DFT results

At the revPBE level, CdGeHfMgO6 (R3) (remark: doubtful: it includes the strain energy of another functional's geometry) shows a formation energy of -2.06 eV per atom.
At the optB86b-vdW level, CdPb2Sn3Te6 (P4/mmm) shows a formation energy of -0.33 eV per atom.
According to DFT (PBE), Rb5AgTe3 (P-62m) (remark: doubtful: it includes the strain energy of another functional's geometry) has a formation energy of -0.87 eV per atom.
According to DFT (PBEsol), Ge6Ta3V7 (P-62m) has a formation energy of -0.43 eV per atom.
At the PET-MAD-S 1.6 (machine-learned potential) level, Al2NAs (P3m1) shows a formation energy of -0.65 eV per atom.
At the PET-OMat-S (machine-learned potential) level, Cl4Li2Mn (Cmmm) shows a formation energy of -1.68 eV per atom.
At the DFT (PBEsol) level, B2CoNi (Pmn21) (remark: doubtful: it includes the strain energy of another functional's geometry) shows a formation energy of -0.42 eV per atom.
At the SevenNet-0 (machine-learned potential) level, NbMoCo4 (F-43m) shows a formation energy of -0.15 eV per atom.